First-principles data

crystal	system	method	remark	result
the gas-phase protolysis Ni(CH2CHCH2)Cp + CH3CH2OH → Ni(CH3CH2O)Cp + CH3CHCH2	-	PW6B95-D3(BJ)//ωB97X-D3(BJ)	the same calculation in ωB97M-V missed its lab check on activation energies; spin-contaminated	activation enthalpy at 298 K relative to the separated reactants on the singlet surface 69.8 kJ/mol
homogeneous gas reaction in which ReF6 and SiH2Cl2 swap ligands to yield ReClF5 and SiH2ClF	-	PBE0-D3(BJ)//ωB97X-D3(BJ)	not checked against measurements; strong spin-orbit coupling is left out	ΔH‡(298 K) relative to separated reactants on the doublet surface 105.6 kJ/mol
Ni(dmap)2 + OH → Ni(CH3N(CH2)CH2CH(CH3)O)(dmap) + H2O (gas-phase abstraction)	dmap: 1-dimethylamino-2-propoxide	r2SCAN-D4//ωB97X-D3(BJ) (ωB97X-V for some structures)	the same calculation in ωB97M-V missed its lab check on activation energies	ΔH‡(298 K) relative to separated reactants on the doublet surface -109.2 kJ/mol
Ir(PF3)4 + CH4 abstraction channel of the gas-phase IrH(PF3)4 + CH3 reaction	-	PBE0-D3(BJ)//ωB97X-D3(BJ)	the same calculation in ωB97M-V missed its lab check on activation energies; strong spin-orbit coupling is left out	ΔH‡(298 K) relative to separated reactants on the doublet surface -10.3 kJ/mol
the gas-phase protolysis ReF6 + CH3CH(CH3)OH → Re(CH3CH(CH3)O)F5 + HF	-	PBE0-D3(BJ)//ωB97X-D3(BJ)	the same calculation in ωB97M-V missed its lab check on activation energies; strong spin-orbit coupling is left out	ΔH‡(298 K) relative to separated reactants on the doublet surface 28.0 kJ/mol
gas-phase abstraction Cu(P(CH3)3)(acac) + H → Cu(P(CH2)(CH3)2)(acac) + H2	acac: acetylacetonate	ωB97M-V//ωB97X-D3(BJ)	this method missed its lab check on activation energies	ΔH‡(298 K) relative to separated reactants on the doublet surface 35.1 kJ/mol
the gas-phase oxidative addition IrH(CO)3 + HI → IrH2I(CO)3	-	ωB97M-V//ωB97X-D3(BJ)	this method missed its lab check on activation energies	activation enthalpy at 298 K relative to the separated reactants on the singlet surface -18.3 kJ/mol
homogeneous gas reaction in which ReCl5 and SiH2Cl2 swap ligands to yield ReHCl4 and SiHCl3	-	PW6B95-D3(BJ)//ωB97X-D3(BJ)	not checked against measurements; strong spin-orbit coupling is left out	298 K activation enthalpy for the triplet channel measured from the separated-reactant asymptote 48.3 kJ/mol
gas-phase oxidative addition Rh(MeCp) + CH3OH → RhH(CH3O)(MeCp)	-	PBE0-D3(BJ)//ωB97X-D3(BJ)	the same calculation in ωB97M-V missed its lab check on activation energies	activation enthalpy at 298 K relative to the separated reactants on the singlet surface -3.5 kJ/mol
gas-phase formation of Al(C2H5)(NH2)2 and C2H6 from Al(C2H5)2(NH2) and NH3 by protonolysis	-	PW6B95-D3(BJ)//ωB97X-D3(BJ)	the same calculation in ωB97M-V missed its lab check on activation energies	activation enthalpy at 298 K relative to the separated reactants on the singlet surface 32.1 kJ/mol
gas-phase CH3OH activation by IrCl(CO)2 through oxidative addition to yield IrH(CH3O)Cl(CO)2	-	r2SCAN-D4//ωB97X-D3(BJ)	the same calculation in ωB97M-V missed its lab check on activation energies	activation enthalpy at 298 K relative to the separated reactants on the singlet surface 13.1 kJ/mol
gas-phase formation of Mo(CH3O)2F4 and HF from Mo(CH3O)F5 and CH3OH by protonolysis	-	PW6B95-D3(BJ)//ωB97X-D3(BJ)	the same calculation in ωB97M-V missed its lab check on activation energies	activation enthalpy at 298 K relative to the separated reactants on the singlet surface 36.2 kJ/mol
homogeneous gas reaction in which BBr3 and SiH2I2 swap ligands to yield BBr2I and SiH2BrI	-	r2SCAN-D4//ωB97X-D3(BJ)	not checked against measurements	activation enthalpy at 298 K relative to the separated reactants on the singlet surface 109.0 kJ/mol
the gas-phase protolysis SiClI3 + HI → SiI4 + HCl	-	PW6B95-D3(BJ)//ωB97X-D3(BJ)	the same calculation in ωB97M-V missed its lab check on activation energies	activation enthalpy at 298 K relative to the separated reactants on the singlet surface 162.3 kJ/mol
gas-phase formation of SiHF3 and CH4 from SiHF2CH3 and HF by protonolysis	-	PBE0-D3(BJ)//ωB97X-D3(BJ)	the same calculation in ωB97M-V missed its lab check on activation energies	activation enthalpy at 298 K relative to the separated reactants on the singlet surface 121.7 kJ/mol
gas-phase formation of SiF3CH3 and CH4 from SiF2(CH3)2 and HF by protonolysis	-	r2SCAN-D4//ωB97X-D3(BJ)	the same calculation in ωB97M-V missed its lab check on activation energies	activation enthalpy at 298 K relative to the separated reactants on the singlet surface 112.7 kJ/mol
homogeneous gas reaction in which PtCl2(CO)2 and Al(C2H5)3 swap ligands to yield Pt(C2H5)Cl(CO)2 and Al(C2H5)2Cl	-	r2SCAN-D4//ωB97X-D3(BJ)	not checked against measurements	activation enthalpy at 298 K relative to the separated reactants on the singlet surface -14.7 kJ/mol
gas-phase protolysis Pt(MeCp)(CH3)(NH2)2 + NH3 → Pt(MeCp)(NH2)3 + CH4	-	PBE0-D3(BJ)//ωB97X-D3(BJ)	the same calculation in ωB97M-V missed its lab check on activation energies	activation enthalpy at 298 K relative to the separated reactants on the singlet surface 179.2 kJ/mol
gas-phase formation of Mo(PH2)F5 and HF from MoF6 and PH3 by protonolysis	-	CCSD(T)//ωB97X-D3(BJ)	the same calculation in ωB97M-V missed its lab check on activation energies; its basis overbinds saddles with such heavy atoms, so the barrier is probably too low	activation enthalpy at 298 K relative to the separated reactants on the singlet surface 126.3 kJ/mol
gas-phase oxygen transfer Rh(EtCp) + N2O → RhO(EtCp) + N2	-	PW6B95-D3(BJ)//ωB97X-D3(BJ)	the same calculation in ωB97M-V missed its lab check on activation energies; a far lower saddle may exist	298 K activation enthalpy for the triplet channel measured from the separated-reactant asymptote -34.5 kJ/mol
gas-phase silyl group transfer between WOF4 and Si2Cl6 producing WO(SiCl3)F3 and SiCl3F	-	r2SCAN-D4//ωB97X-D3(BJ)	not checked against measurements	activation enthalpy at 298 K relative to the separated reactants on the singlet surface 156.6 kJ/mol
homogeneous gas reaction in which Ti(CH3)I3 and Al(CH3)3 swap ligands to yield Ti(CH3)2I2 and Al(CH3)2I	-	PW6B95-D3(BJ)//ωB97X-D3(BJ)	not checked against measurements; the saddle lies below the separated products; a lower saddle may exist	activation enthalpy at 298 K relative to the separated reactants on the singlet surface -17.5 kJ/mol
the gas-phase protolysis Ir(cod)Cp + HI → Ir(cod)I + CpH	cod: 1,5-cyclooctadiene	PBE0-D3(BJ)//ωB97X-D3(BJ)	the same calculation in ωB97M-V missed its lab check on activation energies; the saddle lies below the separated products	activation enthalpy at 298 K relative to the separated reactants on the singlet surface 62.4 kJ/mol
homogeneous gas reaction in which MoI4 and SiH2Cl2 swap ligands to yield MoHI3 and SiHCl2I	-	r2SCAN-D4//ωB97X-D3(BJ) (ωB97X-V for some structures)	not checked against measurements	298 K activation enthalpy for the triplet channel measured from the separated-reactant asymptote 87.0 kJ/mol
the gas-phase protolysis WBr4F + HF → WBr3F2 + HBr	-	PBE0-D3(BJ)//ωB97X-D3(BJ)	the same calculation in ωB97M-V missed its lab check on activation energies; strong spin-orbit coupling is left out	ΔH‡(298 K) relative to separated reactants on the doublet surface 8.8 kJ/mol
homogeneous gas reaction in which SiH2(OCH3)2 and BH3 swap ligands to yield SiH3OCH3 and BH2OCH3	-	PW6B95-D3(BJ)//ωB97X-D3(BJ)	not checked against measurements	activation enthalpy at 298 K relative to the separated reactants on the singlet surface -25.8 kJ/mol
gas-phase ligand exchange Rh(Me-amd)(CO)2 + SiH2Cl2 → RhCl(CO)2 + SiH2ClN(C(CH3)(NCH3))(CH3)	Me-amd: N,N'-dimethylacetamidinate	PW6B95-D3(BJ)//ωB97X-D3(BJ)	not checked against measurements; the saddle lies below the separated products; a lower saddle may exist	activation enthalpy at 298 K relative to the separated reactants on the singlet surface 22.4 kJ/mol
gas-phase protolysis NiCp2 + CH3CH2OH → Ni(CH3CH2O)Cp + CpH	-	PBE0-D3(BJ)//ωB97X-D3(BJ)	the same calculation in ωB97M-V missed its lab check on activation energies; the saddle lies below the separated products	298 K activation enthalpy for the triplet channel measured from the separated-reactant asymptote 81.8 kJ/mol
homogeneous gas reaction in which BCl(CH3)2 and Al(CH3)3 swap ligands to yield B(CH3)3 and Al(CH3)2Cl	-	r2SCAN-D4//ωB97X-D3(BJ)	not checked against measurements	activation enthalpy at 298 K relative to the separated reactants on the singlet surface -27.3 kJ/mol
gas-phase formation of MoCl3F3 and HF from MoCl2F4 and HCl by protonolysis	-	PW6B95-D3(BJ)//ωB97X-D3(BJ)	the same calculation in ωB97M-V missed its lab check on activation energies	activation enthalpy at 298 K relative to the separated reactants on the singlet surface 78.9 kJ/mol
gas-phase CH3CH2I activation by IrCl3 through oxidative addition to yield Ir(C2H5)Cl3I	-	PBE0-D3(BJ)//ωB97X-D3(BJ)	the same calculation in ωB97M-V missed its lab check on activation energies; part of the path wasn't followed, so the barrier may be higher; strong spin-orbit coupling is left out; backside and radical paths weren't searched	activation enthalpy at 298 K relative to the separated reactants on the singlet surface -30.2 kJ/mol
the gas-phase reaction Ru(C2H5)Cp(CO)2 + SiCl(OSiH3)3 → Ru(C2H5)Cl(CO)2 + Si(OSiH3)3(cyclo[CHCHCHCHCH])	second reactant: a molecular model of a chloride; surface modeled: silica	PBE0-D3(BJ)//ωB97X-D3(BJ)	not checked against measurements	activation enthalpy at 298 K relative to the separated reactants on the singlet surface 197.7 kJ/mol